[HSE06 + SOC] InxGa1−xAs (x = 0.875)/Al0.25Ga0.75As0.3125Sb0.6875 interface, (001) orientation, at the in-plane lattice constant of InP0.6875Sb0.3125: CBO (Al0.25Ga0.75As0.3125Sb0.6875 relative to In0.875Ga0.125As) = 0.799 eV, VBO (In0.875Ga0.125As relative to Al0.25Ga0.75As0.3125Sb0.6875) = -0.378 eV, calculated band gap of In0.875Ga0.125As = 0.256 eV, calculated band gap of Al0.25Ga0.75As0.3125Sb0.6875 = 0.678 eV
[r²SCAN+rVV10 with HSE06 band edges] Ru(0001) deposited on Ta2O5(111): φ_Bn = 1.09 eV
[r²SCAN+rVV10] Pt(001) on ZnO(10−10) (wurtzite structure) (remark: this method failed a lab check: a work of adhesion's change between two substrates): interface separation energy = 2.04 J m⁻², work of adhesion (capped at twice the metal surface energy) = 2.04 J m⁻², contact angle = 101 deg
[r²SCAN+rVV10] Fm-3m K2PdCl6(110) on Pm-3m BaSnO3(110): work of separation per unit area = 0.365 J m⁻², shortest interatomic distance across the interface = 2.42 Å, interfacial dipole shift = 0.104 eV
[a dielectric-dependent hybrid + SOC] SrZrO3/LaInO3 interface, (001) orientation, at the in-plane lattice constant of LaScO3: VBO (SrZrO3 relative to LaInO3) = -0.723 eV, calculated band gap of SrZrO3 = 5.90 eV, calculated band gap of LaInO3 = 4.88 eV
[r²SCAN+rVV10 with HSE06 band edges] tetragonal GeO2(100) on a tetragonal BaTiO3(100) substrate: VBO (GeO2 relative to BaTiO3) = -0.819 eV, CBO (GeO2 relative to BaTiO3) = -0.353 eV
[r²SCAN+rVV10] NdMg2(100) on Pd3Sn(100): work of separation per unit area = 3.40 J m⁻², shortest interatomic distance across the interface = 2.63 Å, work function of NdMg2 minus that of Pd3Sn = -1.89 eV
[DFT (r2SCAN)] HfY/a-Al2O3 gate stack (remark: a learned potential made the glass; this method failed a lab check: effective work function on HfO₂): WF_eff = 3.42 eV